Simulation summary

Q: What does r2SCAN+rVV10 give for BaLa2In2Se7 [Pbam]?
A: The ΔH_f is -1.72 eV/atom.

Experimentally, LaB6 (Pm-3m) has a formation enthalpy of -400.4 kJ/mol (298 K, solution calorimetry in Pt).
Q: What does optB86b-vdW give for LaB6 (lanthanum boride) [Pm-3m, No. 221]?
A: The ΔH_f is -0.58 eV/atom.

In the lab, Cr2O3 (R-3c) shows a formation enthalpy of -2.339 eV/atom (hexagonal, 298 K).
Q: What does BEEF-vdW, with its ensemble's spread give for Cr2O3 (chromium oxide) [R-3c, No. 167]?
A: The ΔH_f is -2.03 eV/atom.

Measurements on Fe2Zr (Fd-3m) find a formation enthalpy of -75 kJ/mol.
Task: estimate the DFT (r2SCAN) result for C15 Fe2Zr.
Answer: ΔH_f -0.20 eV/atom

Task: estimate the vdW-DF3-opt2 result for NaLuS2 (sodium lutetium sulfide) [R-3m, No. 166].
Answer: ΔH_f -1.92 eV/atom

In experiments on NiO4S (Cmcm), the formation enthalpy is -872.9 kJ/mol, or -1.508 eV/atom (298.15 K).
Task: estimate the RPA result for NiO4S [Cmcm, No. 63] (structure from r2SCAN with a Hubbard U correction) (remark: from ferromagnetic fcc Ni and O₂ molecules).
Answer: ΔH_f -1.37 eV/atom

Q: What does PBE+D3 give for orthorhombic AsZn?
A: The ΔH_f is -0.10 eV/atom.

As measured, K2Se (Fm-3m) has a formation enthalpy of -1.29 eV/atom (CaF2 structure (C1), 298 K).
Task: estimate the BEEF-vdW result for antifluorite K2Se [Fm-3m, No. 225].
Answer: ΔH_f -1.15 eV/atom